At the r2SCAN+rVV10 level, Cs2LiInCl6 (space group R-3m) shows an electron eff. mass (ab plane) of 0.67 mₑ and an electron effective mass along [001] of 9.2 mₑ.
According to r2SCAN+U, MgCoMn3O8 (space group C2/m, No. 12) has an effective electron mass in the b direction of 1.0 mₑ, a m_e* at 3° from c of 2.9 mₑ and an electron effective mass at 3° from the normal to the bc plane of 19 mₑ.
At the r2SCAN+rVV10 level, C11H15CrN2O10 (space group C2/c, No. 15) shows an electron effective mass along [001] of 1.8 mₑ.
According to r2SCAN+rVV10, PbN2S2 (space group P2_12_12_1, No. 19) has an electron effective mass along [001] of 1.3 mₑ, an effective electron mass in the b direction of 1.6 mₑ and an electron effective mass along a of 2.0 mₑ.
At the DFT-r2SCAN level, Bi2O2(SO4) (space group C2/c) shows a m_e* at 3° from c of 0.43 mₑ, an effective electron mass in the b direction of 0.51 mₑ and an electron effective mass at 3° from the normal to the bc plane of 1.4 mₑ.
At the r2SCAN+rVV10 level, ZnInAlTe2Se2 (space group C2, No. 5) shows a conduction-band effective mass at 7° from the a axis of 0.17 mₑ, an effective electron mass in the b direction of 0.22 mₑ and a m_e* (7° from c*) of 0.25 mₑ.
At the r2SCAN+rVV10 level, C28H40Cl4N2Nb (space group P1, No. 1) shows a conduction-band effective mass at 4° from the a axis of 11 mₑ.
At the r2SCAN+rVV10 level, PuHIBr (space group R3m, No. 160) shows an electron eff. mass (ab plane) of 9.9 mₑ.
According to DFT-r2SCAN, CsNO3 (space group Pmmn) has an effective electron mass in the b direction of 2.1 mₑ, an electron effective mass along [001] of 4.2 mₑ and an electron effective mass along a of 4.8 mₑ.
At the DFT-r2SCAN level, La3CuAl2O9 (space group P-3m1, No. 164) shows an electron eff. mass (ab plane) of 2.0 mₑ and an electron effective mass along [001] of 2.6 mₑ.
At the r2SCAN+U level, V4OF11 (space group P-1, No. 2) shows an effective mass of electrons (14° from the normal to the a–c plane) of 28 mₑ.
At the DFT-r2SCAN level, RbCuHgF6 (space group Imma, No. 74) shows an effective electron mass in the b direction of 1.5 mₑ, an electron effective mass along [001] of 22 mₑ and an electron effective mass along a of 27 mₑ.
At the DFT-r2SCAN level, BaCaSn2O6 (space group Pmc21) shows an electron effective mass along [001] of 0.34 mₑ, an electron effective mass along a of 0.37 mₑ and an effective electron mass in the b direction of 0.41 mₑ.
At the r2SCAN+rVV10 level, C7H4O3S (space group P2_1/c, No. 14) shows an effective electron mass in the b direction of 3.2 mₑ, a conduction-band effective mass at 8° from the a axis of 4.5 mₑ and a m_e* (8° from c*) of 9.0 mₑ.
According to DFT-r2SCAN, KAgGaF6 (space group C2) has an effective electron mass in the b direction of 11 mₑ and an electron effective mass at 12° from the normal to the bc plane of 17 mₑ.
At the DFT-r2SCAN level, Rb2TcF6 (space group P-3m1, No. 164) shows an electron eff. mass (ab plane) of 30 mₑ.